With r2SCAN+SOC, we obtain for a neutral Zn vacancy (next to 3 Si) in Ca2Zn2SiGe in P-6m2 (24-atom cell, from the pure elements) an energy of formation of 1.69 eV.

Calculations on Sb substituting for As in Pa3As4 in I-43d (1 in 16) with DFT-PBEsol yield a density of states within about 0.4 eV of the Fermi energy of 1.643 states/eV per atom.

Calculations on Ag2GeTe3 in Cmc2_1 with SevenNet-0 (machine-learned potential) yield a bulk modulus K of 36 GPa.

Calculations on Fe substituting for Al (next to 9 Al and 3 Mn) in Mn5Al8 in R3m (1 in 16) with DFT-PBEsol yield a density of states within about 0.4 eV of the Fermi energy of 0.695 states/eV per atom, a degree of spin polarisation around EF of -9.82 %, a total spin moment per cell of 2.893 μ_B and a maximum spin magnetic moment on a single atom of 1.060 μ_B.

Calculations on layered hexagonal MgMoN2 with r2SCAN+rVV10 yield a calculated largest energy gap near the Fermi level of 0.839 eV and a calculated highest occupied to lowest unoccupied eigenvalue gap of 0.839 eV.

With LDA (VWN), we obtain for a (001) thin film of Cu2Al (approximately 11 Å thick, with In on the outermost Al sites) a density of states within about 0.2 eV of the Fermi energy of 0.348 states/eV per atom.

With DFT-r2SCAN, we obtain for SrFeRhAs2 in I-4m2 a density of states within about 0.4 eV of the Fermi energy of 0.460 states/eV per atom.

With BEEF-vdW, we obtain for Ti3MoCo2Si3 in Amm2 a volume per atom of 13.7 Å³ per atom.